DFT results

compound  space group  system  method  remark  result
gas-phase dissociative ionization e⁻ + Hf(NMe2)3(OMe) → Hf(NMe2)2(OMe) + NMe2⁺ + 2 e⁻  -  -  B2GP-PLYP-D3(BJ)//ωB97X-D3(BJ)  not checked against measurements; a ground state's spin is unsure; the ion is taken intact, though it has a lower isomer  thermochemical threshold energy at 0 K 12.96 eV
unsupported (011) nanosheet comprising 8 cationic layers of orthorhombic Pca21-HfO2  -  polar axis c, with 1 × (NH2⁻ added on the positive face and H⁺ added on the negative face) per 37 Å² cell  LDA on r2SCAN+rVV10 geometries  not checked against measurements  surface energy (mean of both faces, relative to the crystal and free NH3 at 0 K) 1.44 J/m²; energy relative to the bulk monoclinic (P21/c) phase and free NH3 at 0 K 465.9 meV per cation; energy of the crystal that it was cut from relative to the bulk monoclinic (P21/c) phase 48.6 meV per cation
Si-doped polar orthorhombic (Pca2_1) HfO2 with Si on 3.12% of the cation sites and uncompensated vacancies on 3.12% of the O sites  -  stress-free, one quasi-random Hf31SiO62 cell, uniform polarization reversal with oxygen crossing the cation planes, through Pbcm  r²SCAN  not checked against measurements  switching barrier 177.8 meV per formula unit; energy of the reversed state relative to the start, with the dopants left in place 10.3 meV per formula unit; spontaneous polarization (half the charge switched along c) 73.5 μC/cm²
AlH(CH2CHCH2) on Al/Rh-terminated RhAl(110)  -  -  RPBE//rev-vdW-DF2  the same calculation in rev-vdW-DF2 missed its lab check  formation energy (against Al(s), CH4(g) and H2(g)) 2.16 eV
4H-SiC  P63mc  interstitial Ta, net spin 0 μB at charge +3 and 1 μB at charge +2  r2SCAN + one-dimensional multiphonon theory with HSE06 coupling  the repulsion is overstated; such values missed their lab check badly, and real capture can be far faster  direct multiphonon capture cross-section at 300 K (hole capture at charge +2) 7e-21 cm²
H at an interstitial site of the Σ5 (310)[001] symmetrical tilt boundary in CsCl-structured RuAl  -  one solute atom per 0.84 nm²  PBEsol  not checked against measurements  Rice-Wang change in the work of separation per solute atom (negative if embrittling) (solute at its most stable site on either fracture surface) -0.65 eV
vanadium disilicide(10-11) slab  P6222  outer planes as cut: Si/VSi/V/VSi at depths of 0.0/0.5/1.1/1.7 Å  optB88-vdW//rev-vdW-DF2  not checked against measurements  surface energy (at mid-range chemical potentials) 2.19 J/m²
alpha-MgPd3  -  r2SCAN structure  PBEsol + Boltzmann transport with a constant mean free path  not checked against measurements  transverse orbital magnetoresistance Δρ/ρ (averaged over three axes, with field times mean free path at 100 T nm) 2.7 %; transverse orbital magnetoresistance Δρ/ρ (averaged over three axes, with field times mean free path at 1000 T nm) 59 %; longitudinal orbital magnetoresistance Δρ/ρ (averaged over three axes, with field times mean free path at 100 T nm) 1.2 %; longitudinal orbital magnetoresistance Δρ/ρ (averaged over three axes, with field times mean free path at 1000 T nm) 19 %
amorphous gallium zinc oxide with an atomic Ga:Zn ratio of 1:5  -  11 non-hydroxyl O atoms (those within 4 Å of the defect) at interstitial H (charge -1; as a hydroxyl; nearest metals Zn at 2.5 Å, Zn at 2.5 Å, Zn at 2.6 Å, Zn at 2.6 Å and Zn at 3.1 Å)  r²SCAN  not checked against measurements; a learned potential made the glass; metals trap two of the electrons, and in HSE06 such forms are almost never as stable as charge +1; includes a lasting rearrangement of the glass; without the cell's charged background, about 0.2 eV higher per unit of positive charge  mean initial-state O 1s binding-energy shift (relative to the same atoms without the defect) 0.02 eV
adsorbate-free Cu(111)  -  reacted BrF3 (split into Br (on Cu) and 3 × F (on Cu)), coverage 1.14 per nm²  r2SCAN on r2SCAN+rVV10 geometries  other products may be lower  work function with the adsorbate 5.49 eV
a-InGaZnO (In:Ga:Zn = 2:1:3)  -  In atom (bonded to 5 O; 3.67 Å from the defect) at an O vacancy holding one H (charge +1; as H on metal; the missing O was bonded to 1 In, 1 Ga and 2 Zn; nearest metals Ga at 1.8 Å, Zn at 2.0 Å, Zn at 2.4 Å, In at 2.6 Å and Zn at 3.5 Å)  r²SCAN  such values missed their lab check, which had only other elements; a learned potential made the glass  quadrupole coupling C_Q of ¹¹⁵In 374 MHz; field-gradient asymmetry η 0.20
reaction 3/2 Zn(C2H5)2(g) + RuOF4(g) → Ru(s) + 3/2 ZnF2(g) + 1/2 CF2O(g) + 5/2 C2H6(g) + 1/2 CO(g)  -  -  ωB97M-V with measured sublimation enthalpies  this method missed its lab check  reaction enthalpy at 298 K -7.32 eV